DFT results

rhombohedral PbSnI₆ (No. 146), strained +2.25% in shear between [1-100] and [0001] by PBE+D3(BJ) (remark: doubtful: the k-points may have missed a band edge, or a crossing of bands) => computed minimum direct band gap 0.732 eV
B8 AlP by PET-OMAD-S (machine-learned potential) => bulk modulus K 110 GPa [experiment: AlP (F-43m): bulk modulus = 95 GPa]
tetragonal Sc₂TaNbO₈ (No. 82), -3% equibiaxial strain in (001) by MACE-MPA-0+D3(BJ) (machine-learned potential) => atomic volume 10.6 A^3/atom
hexagonal Zr₁₀Al₃Sb₃ (No. 189) by GGA-PBEsol (remark: doubtful: it includes the strain energy of another functional's geometry) => formation energy from the elements -0.61 eV atom⁻¹
tetragonal BaPbHf₂O₆ (No. 123), pressurized to 5 GPa by r2SCAN+rVV10 => conduction-band effective mass 0.79 m_0
orthorhombic InBi (No. 59) by r²SCAN => formation energy from the elements 0.00 eV atom⁻¹
tetragonal SrBaF₄ (No. 123) by GGA-PBE => crystal density 4.453 g/cm3, avg. NN distance r_NN 2.598 Å, unit-cell parameter a 4.284 Å, c 6.115 Å, average distance from the Ba site to its 8 nearest neighbors 2.684 Å
ZrSn₂S₆, isolated sheet, at the lattice parameters of TiSn₂S₆ by GGA-PBEsol => valence band maximum below the vacuum level 6.39 eV
wurtzite AlSb by MACE-MPA-0 (machine-learned potential) => C44 22.46 GPa
IrCuAl2 (P4/mmm), -1% biaxial strain in the (100) plane by PET-OMat-S (machine-learned potential) => energy relative to the unstrained structure 1.747 meV per atom, average in-plane normal stress (+ tensile, − compressive) -2.020 GPa
cubic PtNiSi (No. 216) by GGA-PBEsol => density of states within about 0.2 eV of the Fermi energy 0.596 states/eV per atom, Fermi-surface average of v_F 6.790 10⁵ m/s
WReS2Se2 (P-6m2) by MS2 => density of states within about 0.2 eV of the Fermi energy 0.450 states/eV per atom